Calculated properties

According to HSE06+D3(BJ)-ATM, Ba₃BAsO₃ in P6₃/mmc, No. 194 has a computed widest gap near the Fermi level of 2.311 eV and a computed gap between filled and empty levels of 2.311 eV.

According to AM05, neutral V_Si (next to 4 Si) in SnSi₇ in P4̄3m, No. 215 (32-atom host supercell, Sn-rich regime) (remark: doubtful: it includes the strain energy of another functional's geometry) has a formation energy of 2.64 eV.

At the PBEsol level, Zn_Ga in a sheet of GaSe (on 1 of 18 sublattice sites) shows a lattice constant a of 3.774 Å, a height between the outermost atoms of 4.837 Å, a mean distance from the doped site to its 4 nearest neighbours of 2.435 Å and a change in area per atom of 0.898 %.

According to r²SCAN+rVV10, neutral Cd_Zn in Mg₂CdZnO₄ in P4/mmm, No. 123 (supercell size: 32 atoms, reference: pure elements) has a formation energy of 0.58 eV.